r2SCAN run on Zr6C2O in Pnnm, orthorhombic finished: average volume per atom = 16.7 A^3/atom